DFT results

| compound | case | functional | remark | result |
|---|---|---|---|---|
| amorphous mixed oxide of indium, gallium and zinc in the atomic proportions 2:1:3 | O atom (bonded to 1 In and 3 Zn; 3.44 Å from the defect) at an O vacancy (charge +2; the missing O was bonded to 2 In and 2 Zn; nearest metals In at 2.4 Å, In at 2.4 Å, Zn at 2.6 Å, Zn at 3.4 Å and Zn at 3.5 Å) | HSE06 on r²SCAN geometries | such values missed their lab check; a learned potential made the glass | quadrupole coupling C_Q of ¹⁷O 3.24 MHz |
| a-InZnO (In:Zn = 1:5) | O atom (bonded to 4 Zn; 3.11 Å from the defect) at an O vacancy with one H 2.6 Å away (charge +1; as H on metal; the missing O was bonded to 1 In and 3 Zn; the metals nearest to the vacant site are Zn at 2.4 Å, Zn at 2.6 Å, Zn at 2.7 Å, In at 2.9 Å and Zn at 3.1 Å) | DFT (r2SCAN) | such values missed their lab check; a learned potential made the glass; includes a lasting rearrangement of the glass | quadrupole coupling C_Q of ¹⁷O -2.51 MHz; field-gradient asymmetry η 0.80 |
| amorphous In-Ga oxide (In:Ga = 1:1) | O atom (neighbours Ga at 1.91 Å (which has 5 O), Ga at 1.93 Å (5 O), In at 2.31 Å (5 O), In at 2.50 Å (6 O); 2.71 Å from the defect) at interstitial H (charge -1; as H on metal; nearest metals In at 1.8 Å, In at 2.1 Å, Ga at 2.7 Å, In at 3.2 Å and Ga at 3.4 Å) | HSE06 on r²SCAN geometries | such values missed their lab check; a learned potential made the glass; usually not the lowest form at this charge; includes a lasting rearrangement of the glass | quadrupole coupling C_Q of ¹⁷O -3.73 MHz; field-gradient asymmetry η 0.35 |
| amorphous mixed oxide of indium, gallium and zinc in the atomic proportions 2:1:1 | O atom (bonded to 2 In, 1 Ga and 1 Zn; 3.27 Å from the defect) at interstitial H (charge -1; as H on metal; nearest metals In at 1.8 Å, In at 2.7 Å, Zn at 2.8 Å, Zn at 2.9 Å and Zn at 3.5 Å) | HSE06 on r²SCAN geometries | such values missed their lab check; a learned potential made the glass; usually not the lowest form at this charge | quadrupole coupling C_Q of ¹⁷O 1.34 MHz |
| a-InGaZnO4 cooled at a rate of 3 × 10¹² K/s | O atom (bonded to 2 In and 1 Ga at 1.81 to 2.17 Å), defect-free, quenched sample 6 | DFT (r2SCAN) | such values missed their lab check; a learned potential made the glass | quadrupole coupling C_Q of ¹⁷O 4.01 MHz; field-gradient asymmetry η 0.14 |
| amorphous In-Ga-Zn oxide (In:Ga:Zn = 3:2:1) | O atom (bonded to 2 In and 1 Ga; to 2 In and 2 Ga without the defect; 3.10 Å from the defect) at an O vacancy holding one H (charge -1; as H on metal; the missing O was bonded to 2 In, 1 Ga and 1 Zn; nearest metals Ga at 1.6 Å, In at 2.1 Å, In at 2.2 Å, Zn at 2.9 Å and Zn at 3.0 Å) | HSE06 on r²SCAN geometries | such values missed their lab check; a learned potential made the glass; it may ionize in a larger cell; metals trap two of the electrons, and in HSE06 such forms are almost never as stable as charge +1 | quadrupole coupling C_Q of ¹⁷O 5.80 MHz |
| a-InGaO (In:Ga = 1:2) | O atom (bonded to 3 Ga; 3.56 Å from the defect) at interstitial H (charge +1; as a hydroxyl; nearest metals Ga at 2.5 Å, Ga at 2.7 Å, Ga at 2.7 Å, In at 2.7 Å and Ga at 3.3 Å) | LAK on r²SCAN geometries | such values missed their lab check; a learned potential made the glass | quadrupole coupling C_Q of ¹⁷O 6.34 MHz |
| amorphous Ga-Zn oxide (Ga:Zn = 1:5) | O atom (bonded to 4 Zn; 3.31 Å from the defect) at an O vacancy (charge 0; the missing O was bonded to 4 Zn; nearest metals Zn at 1.5 Å, Zn at 1.5 Å, Zn at 1.9 Å, Zn at 2.4 Å and Zn at 3.4 Å) | DFT (r2SCAN) | such values missed their lab check; a learned potential made the glass | quadrupole coupling C_Q of ¹⁷O 2.35 MHz; field-gradient asymmetry η 0.53 |
| amorphous In-Zn oxide (In:Zn = 1:1) | O atom (of a hydroxyl; neighbours Zn at 1.98 Å (which has 3 O), In at 2.30 Å (6 O), Zn at 2.40 Å (5 O); H at 0.991 Å; 0.99 Å from the defect) at interstitial H (charge -1; as a hydroxyl; nearest metals Zn at 2.3 Å, In at 2.5 Å, Zn at 2.5 Å, Zn at 2.7 Å and In at 3.0 Å) | LAK on r²SCAN geometries | such values missed their lab check; a learned potential made the glass; it may ionize in a larger cell; metals trap two of the electrons, and in HSE06 such forms are almost never as stable as charge +1; includes a lasting rearrangement of the glass | quadrupole coupling C_Q of ¹⁷O 5.20 MHz; field-gradient asymmetry η 0.80 |
| a-GaZnO (Ga:Zn = 1:2) | O atom (bonded to 4 Zn; 2.46 Å from the defect) at an O vacancy (charge 0; the missing O was bonded to 1 Ga and 2 Zn; nearest metals Zn at 1.3 Å, Ga at 1.6 Å, Zn at 2.2 Å, Zn at 3.4 Å and Ga at 3.4 Å) | DFT (r2SCAN) | such values missed their lab check; a learned potential made the glass | quadrupole coupling C_Q of ¹⁷O 3.72 MHz; field-gradient asymmetry η 0.32 |
| a-GaZnO (Ga:Zn = 5:1) | O atom (bonded to 3 Ga; 2.54 Å from the defect) at an O vacancy (charge +2; the missing O was bonded to 2 Ga and 1 Zn; nearest metals Ga at 2.1 Å, Ga at 2.5 Å, Zn at 2.6 Å, Ga at 2.9 Å and Ga at 3.3 Å) | DFT (r2SCAN) | such values missed their lab check; a learned potential made the glass; includes a lasting rearrangement of the glass | quadrupole coupling C_Q of ¹⁷O 5.87 MHz; field-gradient asymmetry η 0.35 |
| amorphous In-Ga-Zn oxide (In:Ga:Zn = 1:4:1) | O atom (bonded to 1 In and 2 Ga; to 2 In and 2 Ga without the defect; 2.46 Å from the defect) at an O vacancy (charge 0; the missing O was bonded to 1 In, 2 Ga and 1 Zn; nearest metals Ga at 1.5 Å, Zn at 1.8 Å, In at 2.3 Å, Ga at 2.8 Å and Zn at 3.1 Å) | DFT (r2SCAN) | such values missed their lab check; a learned potential made the glass | quadrupole coupling C_Q of ¹⁷O 4.54 MHz; field-gradient asymmetry η 0.46 |
| amorphous In-Ga-Zn oxide (In:Ga:Zn = 5:1:3) | O atom (bonded to 2 In and 1 Zn; 3.65 Å from the defect) at interstitial H (charge +1; as a hydroxyl; nearest metals In at 2.5 Å, Ga at 2.5 Å, Zn at 2.9 Å, In at 2.9 Å and In at 3.1 Å) | LAK on r²SCAN geometries | such values missed their lab check; a learned potential made the glass; includes a lasting rearrangement of the glass | quadrupole coupling C_Q of ¹⁷O 5.21 MHz |
| a-InZnO (In:Zn = 1:2) | O atom (bonded to 1 In and 3 Zn; 3.52 Å from the defect) at an O vacancy (charge +2; the missing O was bonded to 5 Zn; nearest metals Zn at 2.0 Å, Zn at 2.1 Å, Zn at 2.1 Å, Zn at 2.5 Å and Zn at 2.5 Å) | HSE06 on r²SCAN geometries | such values missed their lab check; a learned potential made the glass; includes a lasting rearrangement of the glass | quadrupole coupling C_Q of ¹⁷O 2.51 MHz |
| amorphous mixed oxide of indium, gallium and zinc in the atomic proportions 1:1:4 | O atom (bonded to 1 In, 1 Ga and 2 Zn; 3.07 Å from the defect) at an O vacancy (charge +2; the missing O was bonded to 1 Ga and 2 Zn; nearest metals Zn at 2.1 Å, Zn at 2.3 Å, Ga at 2.9 Å, Zn at 3.1 Å and Zn at 3.2 Å) | HSE06 on r²SCAN geometries | such values missed their lab check; a learned potential made the glass | quadrupole coupling C_Q of ¹⁷O 4.38 MHz |
| amorphous mixed oxide of indium, gallium and zinc in the atomic proportions 5:1:6 | O atom (bonded to 2 In and 2 Zn at 1.97 to 2.33 Å), defect-free, quenched sample 5 | HSE06 on r²SCAN geometries | such values missed their lab check; a learned potential made the glass; the sign means little, as η is near 1 | quadrupole coupling C_Q of ¹⁷O -3.11 MHz |
| a-GaZnO (Ga:Zn = 2:1) | O atom (bonded to 4 Ga; 2.86 Å from the defect) at an O vacancy holding one H (charge -1; as H on metal; the missing O was bonded to 2 Ga and 1 Zn; nearest metals Ga at 1.8 Å, Ga at 1.9 Å, Ga at 3.1 Å, Ga at 3.1 Å and Zn at 3.3 Å) | HSE06 on r²SCAN geometries | such values missed their lab check; a learned potential made the glass; metals trap two of the electrons | quadrupole coupling C_Q of ¹⁷O -1.98 MHz |
| amorphous mixed oxide of indium, gallium and zinc in the atomic proportions 1:2:1 | O atom (bonded to 2 In, 1 Ga and 1 Zn; 2.87 Å from the defect) at interstitial H (charge +1; as a hydroxyl; nearest metals Ga at 2.3 Å, Ga at 2.6 Å, In at 2.7 Å, Ga at 2.8 Å and In at 3.0 Å) | HSE06 on r²SCAN geometries | such values missed their lab check; a learned potential made the glass | quadrupole coupling C_Q of ¹⁷O -3.63 MHz |
| a-InGaO (In:Ga = 3:1) | O atom (bonded to 4 In; 3.14 Å from the defect) at interstitial H (charge -1; as H on metal; nearest metals In at 1.8 Å, In at 2.1 Å, In at 2.3 Å, In at 2.8 Å and In at 3.5 Å) | DFT (r2SCAN) | such values missed their lab check; a learned potential made the glass; usually not the lowest form at this charge | quadrupole coupling C_Q of ¹⁷O 3.24 MHz; field-gradient asymmetry η 0.51 |
| a-InZnO (In:Zn = 2:1) | O atom (bonded to 4 In; 3.00 Å from the defect) at interstitial H (charge -1; as H on metal; nearest metals Zn at 2.0 Å, In at 2.0 Å, Zn at 2.0 Å, Zn at 2.3 Å and Zn at 3.1 Å) | HSE06 on r²SCAN geometries | such values missed their lab check; a learned potential made the glass; it may ionize in a larger cell; usually not the lowest form at this charge | quadrupole coupling C_Q of ¹⁷O 2.08 MHz |
| amorphous In-Ga-Zn oxide (In:Ga:Zn = 2:1:2) | O atom (bonded to 3 In and 1 Zn; 3.20 Å from the defect) at interstitial H (charge +1; as a hydroxyl; nearest metals Zn at 2.5 Å, Zn at 2.6 Å, In at 2.8 Å, In at 2.8 Å and In at 3.2 Å) | DFT (r2SCAN) | such values missed their lab check; a learned potential made the glass; includes a lasting rearrangement of the glass | quadrupole coupling C_Q of ¹⁷O -2.66 MHz; field-gradient asymmetry η 0.72 |
| a-InGaO (In:Ga = 2:1) | O atom (bonded to 3 In at 2.09 to 2.22 Å), defect-free, quenched sample 8 | DFT (r2SCAN) | such values missed their lab check; a learned potential made the glass | quadrupole coupling C_Q of ¹⁷O 5.94 MHz; field-gradient asymmetry η 0.49 |
| amorphous mixed oxide of indium, gallium and zinc in the atomic proportions 1:3:6 | O atom (bonded to 2 Ga and 1 Zn; 3.68 Å from the defect) at interstitial H (charge +1; as a hydroxyl; nearest metals Zn at 2.4 Å, Zn at 2.4 Å, Zn at 2.5 Å, In at 2.8 Å and Ga at 2.8 Å) | DFT (r2SCAN) | such values missed their lab check; a learned potential made the glass; includes a lasting rearrangement of the glass | quadrupole coupling C_Q of ¹⁷O 4.45 MHz; field-gradient asymmetry η 0.61 |
| a-GaZnO (Ga:Zn = 1:1) | O atom (bonded to 2 Ga and 2 Zn; to 2 Ga and 1 Zn without the defect; 3.54 Å from the defect) at an O vacancy holding two H (charge +2; as one H on metal and a hydroxyl; the missing O was bonded to 2 Ga and 1 Zn; nearest metals Ga at 1.9 Å, Ga at 1.9 Å, Ga at 3.5 Å, Zn at 3.8 Å and Ga at 3.8 Å) | LAK on r²SCAN geometries | such values missed their lab check; a learned potential made the glass; includes a lasting rearrangement of the glass | quadrupole coupling C_Q of ¹⁷O 4.60 MHz |